Calculated properties

| crystal | symmetry | case | theory | remark | result |
|---|---|---|---|---|---|
| tetragonal NdNi2Si2(103) surface | I4/mmm | - | r2SCAN meta-GGA | - | energy of hydrogen adsorption with the regularized-restored SCAN (r²SCAN) functional -0.51 eV; energy of nitrogen adsorption with the regularized-restored SCAN (r²SCAN) functional -0.95 eV; E_ads(H) − E_ads(N) (r2SCAN) 0.45 eV |
| rhombohedral CoPt3Cu(0001) surface | R3m | slab: large | r2SCAN meta-GGA | - | energy of hydrogen adsorption with the regularized-restored SCAN (r²SCAN) functional -0.30 eV; r2SCAN-calculated adsorption energy E_ads for OOH 4.31 eV; difference in adsorption energy (H minus OOH) at the r2SCAN level -4.61 eV |
| hexagonal YNi3Cu2 | P6/mmm | slab: large | r2SCAN meta-GGA | - | energy of hydrogen adsorption with the regularized-restored SCAN (r²SCAN) functional -0.83 eV; E_ads(H) − E_ads(N) (r2SCAN) 0.35 eV |
| orthorhombic SrCu4Al(110) surface | Cmmm | slab: large | r2SCAN meta-GGA | - | energy of hydrogen adsorption with the regularized-restored SCAN (r²SCAN) functional -0.77 eV |
| trigonal iridium(IV) oxide(0001) surface | P-3m1 | slab: large | r2SCAN meta-GGA | - | energy of hydrogen adsorption with the regularized-restored SCAN (r²SCAN) functional -0.77 eV |
| tetragonal Pd2AuIn(111) surface | P4/mmm | slab: large | r2SCAN meta-GGA | - | energy of hydrogen adsorption with the regularized-restored SCAN (r²SCAN) functional -0.44 eV; energy of sulfur adsorption with the regularized-restored SCAN (r²SCAN) functional -0.83 eV; E_ads(H) − E_ads(S) (r2SCAN) 0.39 eV |
| tetragonal Ir4Hg2Al3(001) surface | I4/mmm | slab: large | r2SCAN meta-GGA | - | energy of hydrogen adsorption with the regularized-restored SCAN (r²SCAN) functional 0.32 eV; energy of oxygen adsorption with the regularized-restored SCAN (r²SCAN) functional 1.81 eV; E_ads(H) − E_ads(O) (r2SCAN) -1.49 eV |
| monoclinic MoFe17NiAs10(010) surface | P2 | slab: large | r2SCAN meta-GGA | - | energy of hydrogen adsorption with the regularized-restored SCAN (r²SCAN) functional -0.47 eV; energy of sulfur adsorption with the regularized-restored SCAN (r²SCAN) functional -0.82 eV; E_ads(H) − E_ads(S) (r2SCAN) 0.35 eV |
| tetragonal MnCu3As2(001) surface | P4mm | slab: large | r2SCAN meta-GGA | - | energy of hydrogen adsorption with the regularized-restored SCAN (r²SCAN) functional 0.40 eV; r2SCAN-calculated adsorption energy E_ads for CO -0.61 eV; difference in adsorption energy (H minus CO) at the r2SCAN level 1.00 eV |
| orthorhombic LaNiSn(101) surface | Pnma | - | r2SCAN meta-GGA | - | energy of hydrogen adsorption with the regularized-restored SCAN (r²SCAN) functional -0.86 eV; r2SCAN-calculated adsorption energy E_ads for NH2 -1.15 eV; difference in adsorption energy (H minus NH2) at the r2SCAN level 0.29 eV |
| Pd2Cd5 | Ibam | slab: large | r2SCAN meta-GGA | +0.02 eV and −0.03 eV on other faces | energy of hydrogen adsorption with the regularized-restored SCAN (r²SCAN) functional -0.26 eV |
| tetragonal Mn2Si(001) surface | P4/nmm | slab: large | r2SCAN meta-GGA | - | energy of hydrogen adsorption with the regularized-restored SCAN (r²SCAN) functional -0.60 eV; energy of chlorine adsorption with the regularized-restored SCAN (r²SCAN) functional -1.59 eV; E_ads(H) − E_ads(Cl) (r2SCAN) 0.99 eV |
| hexagonal Li2Y3Au3 | P63/mcm | - | r2SCAN meta-GGA | −1.01 eV and −0.84 eV on other faces | energy of hydrogen adsorption with the regularized-restored SCAN (r²SCAN) functional -0.51 eV |
| orthorhombic Mn2Co3Ge(010) surface | Cmmm | - | r2SCAN meta-GGA | - | energy of hydrogen adsorption with the regularized-restored SCAN (r²SCAN) functional -0.90 eV; r2SCAN-calculated adsorption energy E_ads for CO -2.07 eV; difference in adsorption energy (H minus CO) at the r2SCAN level 1.17 eV |
| trigonal Ti3Cd2B4(0001) surface | P-3m1 | slab: large | r2SCAN meta-GGA | - | energy of hydrogen adsorption with the regularized-restored SCAN (r²SCAN) functional 0.12 eV |
| MgRh2IrGaGe | Pnma | (001) surface | r2SCAN meta-GGA | - | energy of hydrogen adsorption with the regularized-restored SCAN (r²SCAN) functional -0.87 eV; r2SCAN-calculated adsorption energy E_ads for OH -0.29 eV; difference in adsorption energy (H minus OH) at the r2SCAN level -0.58 eV |
| cubic Fe3Te4(111) surface | Fd-3m | slab: large | r2SCAN meta-GGA | - | energy of hydrogen adsorption with the regularized-restored SCAN (r²SCAN) functional 0.47 eV |
| tetragonal Ca2MgPt7P3(116) surface | I-4m2 | - | r2SCAN meta-GGA | - | energy of hydrogen adsorption with the regularized-restored SCAN (r²SCAN) functional -0.72 eV; r2SCAN-calculated adsorption energy E_ads for CO -1.96 eV; difference in adsorption energy (H minus CO) at the r2SCAN level 1.23 eV |
| tetragonal VGeSi(001) surface | P4/nmm | slab: large | r2SCAN meta-GGA | - | energy of hydrogen adsorption with the regularized-restored SCAN (r²SCAN) functional -0.26 eV; energy of chlorine adsorption with the regularized-restored SCAN (r²SCAN) functional -1.06 eV; E_ads(H) − E_ads(Cl) (r2SCAN) 0.80 eV |
| orthorhombic molybdenum diphosphide(100) surface | Cmc21 | slab: large | r2SCAN meta-GGA | - | energy of hydrogen adsorption with the regularized-restored SCAN (r²SCAN) functional -0.27 eV; energy of sulfur adsorption with the regularized-restored SCAN (r²SCAN) functional -0.66 eV; E_ads(H) − E_ads(S) (r2SCAN) 0.39 eV |
| Pd3AsS5 | P212121 | (001) surface | r2SCAN meta-GGA | - | energy of hydrogen adsorption with the regularized-restored SCAN (r²SCAN) functional -0.21 eV |
| monoclinic Ni18ZnGa11Al6 | Pm | - | r2SCAN meta-GGA | - | energy of hydrogen adsorption with the regularized-restored SCAN (r²SCAN) functional -0.44 eV; energy of chlorine adsorption with the regularized-restored SCAN (r²SCAN) functional -1.20 eV; E_ads(H) − E_ads(Cl) (r2SCAN) 0.76 eV |
| tetragonal CsNiRhGe2(001) surface | I-4m2 | slab: large | r2SCAN meta-GGA | - | energy of hydrogen adsorption with the regularized-restored SCAN (r²SCAN) functional 0.13 eV; r2SCAN-calculated adsorption energy E_ads for CO -0.35 eV; difference in adsorption energy (H minus CO) at the r2SCAN level 0.48 eV |
| cubic Mg2Cu3Si | P4132 | slab: large | r2SCAN meta-GGA | - | energy of hydrogen adsorption with the regularized-restored SCAN (r²SCAN) functional -0.54 eV |
| trigonal iridium(IV) selenide(0001) surface | P-3m1 | slab: large | r2SCAN meta-GGA | - | energy of hydrogen adsorption with the regularized-restored SCAN (r²SCAN) functional 0.03 eV; r2SCAN-calculated adsorption energy E_ads for CO -0.03 eV; difference in adsorption energy (H minus CO) at the r2SCAN level 0.06 eV |
| trigonal Zr9SnTe17(0001) surface | P3m1 | slab: large | r2SCAN meta-GGA | - | energy of hydrogen adsorption with the regularized-restored SCAN (r²SCAN) functional -0.42 eV; energy of nitrogen adsorption with the regularized-restored SCAN (r²SCAN) functional -2.68 eV; E_ads(H) − E_ads(N) (r2SCAN) 2.26 eV |
| Ir10Cu2Au18Be10Al5 | I4/m | (001) surface, slab: large | r2SCAN meta-GGA | - | energy of hydrogen adsorption with the regularized-restored SCAN (r²SCAN) functional -0.18 eV; energy of oxygen adsorption with the regularized-restored SCAN (r²SCAN) functional 1.53 eV; E_ads(H) − E_ads(O) (r2SCAN) -1.71 eV |
| LaNi | Cmcm | (010) surface | r2SCAN meta-GGA | - | energy of hydrogen adsorption with the regularized-restored SCAN (r²SCAN) functional -0.73 eV |
| rhombohedral ScZrC2(10-14) surface | R-3m | slab: large | r2SCAN meta-GGA | - | energy of hydrogen adsorption with the regularized-restored SCAN (r²SCAN) functional -1.47 eV |
| Ti6MnCu4Cd2 | I4/mmm | (001) surface, slab: large | r2SCAN meta-GGA | - | energy of hydrogen adsorption with the regularized-restored SCAN (r²SCAN) functional 0.44 eV |
| orthorhombic BaRhPdGe2(001) surface | F222 | slab: large | r2SCAN meta-GGA | - | energy of hydrogen adsorption with the regularized-restored SCAN (r²SCAN) functional 0.09 eV; r2SCAN-calculated adsorption energy E_ads for CO -0.80 eV; difference in adsorption energy (H minus CO) at the r2SCAN level 0.88 eV |
| tetragonal TaMnGa2Al4(112) surface | P4/mmm | slab: large | r2SCAN meta-GGA | - | energy of hydrogen adsorption with the regularized-restored SCAN (r²SCAN) functional -0.27 eV |